Sc2CO (R-3m), neutral O vacancy, 28-atom cell, from the pure elements; PBEsol; defect formation energy 6.51 eV
AgSnSe2 (R-3m), (11-20) surface, 6.1 Å thick layer; PBE; surface energy 0.33 J/m²
InGa4As5 (I-4); PET-OMat-S+D3(BJ) (machine-learned potential); volume 24.0 Å³ per atom
CdTeMoO6 (P-421m), two-dimensional (2D) nanosheet, 1L nanosheet; rev-vdW-DF2; cleavage energy 0.45 J/m²
Ti3AlN4 (P-43m), neutral vacant N site (Va(N)), periodic cell with 32 atoms; r2SCAN; density of states within about 0.4 eV of the Fermi level 0.512 states/eV per atom
HfZrH4 (C2/m), (010) surface, 7.0 Å thick layer; PBEsol; density of states within about 0.2 eV of the Fermi level 0.364 states/eV per atom
In2SeS (Pmn21), (100) surface, 4.1 Å thick layer; BLYP+D3; calculated smallest direct gap 1.264 eV
CeMg2Si2-type BaPd2As2; WC; density of states within about 0.4 eV of the Fermi level 0.546 states/eV per atom